Computed values

At the PBEsol level, Pb<sub>2</sub>AuNi (P-3m1, no. 164) (-3.6% biaxial strain in the (10-10) plane, other dimensions held) (remark: without LO-TO splitting) shows a top optical phonon of 256 cm⁻¹. At the SevenNet-l3i5 (machine-learned potential) level, Au<sub>7</sub>Ni (Fm-3m, no. 225) shows a longitudinal speed of sound in a polycrystal of 3.287 km/s, a transverse speed of sound in a polycrystal of 1.032 km/s and an elastic Debye temperature of 135.1 K. When unstrained BAs (cubic, F-43m) is measured, the band gap is 1.81 eV. At the AM05 level, zinc blende boron arsenide (+3% uniaxial strain along [001], other dimensions held) shows a calculated band gap of 0.94 eV. At the PBEsol level, AgLuFr<sub>2</sub>Br<sub>6</sub> (Fm-3m, no. 225) shows an elastic constant C44 of 9.33 GPa, a Poisson's ratio (Hill average) of 0.337, a longitudinal speed of sound in a polycrystal of 2.600 km/s, a transverse speed of sound in a polycrystal of 1.289 km/s and an elastic Debye temperature of 133.4 K. According to MACE-MPA-0 (machine-learned potential), Mo<sub>3</sub>Si<sub>4</sub>Ge<sub>2</sub> (C2, no. 5) has an energy of formation of -0.33 eV per atom. At the MS-B86bl level, TiSn<sub>2</sub>Se<sub>6</sub> (C2/m, no. 12) shows a calculated band gap of 0.00 eV. At the PBEsol+DMFT level, Zr4TiGa (P4/mmm) shows a largest lasting moment of a d shell in the paramagnet of 0.236 μB, a largest instantaneous moment of a d shell of 1.663 μB and a mass enhancement of the quasiparticles of 1.061. According to r2SCAN, HgAg<sub>2</sub>GeSe<sub>2</sub>Te<sub>2</sub> (Fmm2, no. 42) has an energy of formation of -0.18 eV per atom.